Simulation summary

1. NbW6Mo (space group P4/mmm), V_W (q = 0) (site 3 of 3), pure-element reservoirs, 32-atom supercell: r²SCAN+SOC (remark: doubtful: it includes the strain energy of another functional's geometry) ΔE_f 3.81 eV